{"compound": "wurtzite BeO", "system": "uniaxially strained by -1.2% along [1-100]", "method": "r²SCAN+rVV10", "me* [m₀]": 0.59}
{"compound": "orthorhombic KAu2PSe4", "space_group": "I222", "method": "WC", "me* [m₀]": 0.68}
{"compound": "hexagonal CaGaAsO", "space_group": "P6_3mc", "system": "sheared by +1.5% between the [0001] and [1-100] axes", "method": "r²SCAN+D4", "remark": "doubtful", "me* [m₀]": 0.29}
{"compound": "FrAgSnCl2F4", "space_group": "C2", "system": "+1.6% biaxial strain in the (001) plane", "method": "r²SCAN", "me* [m₀]": 0.61}
{"compound": "tetragonal SnZrGe2O8", "space_group": "P-42m", "method": "PBEsol", "me* [m₀]": 0.23}
{"compound": "Cs2AuBi", "space_group": "Cmcm", "method": "HSE06", "me* [m₀]": 0.21}
{"compound": "tetragonal Sr2LaO3F", "space_group": "P4/nmm", "method": "optPBE-vdW", "me* [m₀]": 0.48}
{"compound": "monoclinic C24H16", "space_group": "P2_1", "system": "under 2 GPa", "method": "r²SCAN+D3(BJ)", "me* [m₀]": 2.29}
{"compound": "triclinic C5H4N2O3S2", "space_group": "P-1", "method": "r²SCAN+D3(BJ)", "me* [m₀]": 2.32}
{"compound": "Zr3TiSe8", "space_group": "P-43m", "method": "PBEsol", "remark": "doubtful: the gap is so narrow that the bands may be inverted", "me* [m₀]": 0.39}
{"compound": "tetragonal Rb3AlF6", "space_group": "I4/mmm", "method": "r²SCAN", "me* [m₀]": 0.52}
{"compound": "cubic SrMgYTaO6", "space_group": "F-43m", "method": "r²SCAN", "remark": "doubtful: two programs disagree under PBEsol", "me* [m₀]": 0.93}
{"compound": "rhombohedral Li2CaPbCl6", "space_group": "R3", "system": "uniaxial ε_[0001] = +3%, ε⊥ = 0", "method": "HSE06", "me* [m₀]": 1.09}
{"compound": "monoclinic Cd2SnSe3S", "space_group": "Cm", "system": "uniaxially strained by +2.4% along [001]", "method": "PBEsol", "me* [m₀]": 0.14}
{"compound": "monoclinic Mg2Zn5S5Se2", "space_group": "Cm", "method": "r²SCAN", "me* [m₀]": 0.20}
{"compound": "LuAgO2", "space_group": "P63/mmc", "system": "+1.12% shear strain between [0001] and [1-100]", "method": "r²SCAN", "me* [m₀]": 0.52}
{"compound": "triclinic Na2Sb2TeSe3", "space_group": "P1", "method": "HLE17", "me* [m₀]": 0.40}
{"compound": "cubic RbKHgTe", "space_group": "F-43m", "method": "PBEsol", "me* [m₀]": 0.35}
{"compound": "monoclinic MgHgZn2TeSe3", "space_group": "Cm", "system": "biaxial ε∥ = -3%, (001) plane", "method": "PBEsol", "me* [m₀]": 0.09}
{"compound": "monoclinic Sr2LaNbO6", "space_group": "C2/m", "method": "mBJ", "remark": "doubtful", "me* [m₀]": 1.44}
{"compound": "orthorhombic Ge2HfSiO8", "space_group": "Pmmm", "method": "TPSS", "me* [m₀]": 0.36}
{"compound": "ScTiTaO6", "space_group": "P-31c", "method": "PBEsol", "me* [m₀]": 1.68}
{"compound": "rhombohedral GaAl4P4As", "space_group": "R3m", "system": "sheared by +3.6% between the [0001] and [11-20] axes", "method": "TM", "remark": "doubtful: the cell isn't fully relaxed", "me* [m₀]": 0.34}
{"compound": "orthorhombic YSeCl", "space_group": "Pmmn", "method": "LDA (VWN)", "remark": "doubtful", "me* [m₀]": 0.64}